Calculated properties

Q: What does r²SCAN+rVV10 give for a surface Ir atom (bonded to 9 Ir, and to Ta of the adsorbate; 0.1 Å above the adsorbate-free surface's top heavy atom; one of 2 alike) beside the adsorbed product of the step Ta(NMe2)5 → Ta(NMe2)4* + NMe2* on bare Ir(111) (coverage 0.98 per nm²) (remark: the product may have lower forms)?
A: The shortest bond length Ir-Ir is 2.71 Å, the longest bond length Ir-Ir is 2.79 Å and the bond length Ir-Ta (to the adsorbate) is 2.70 Å.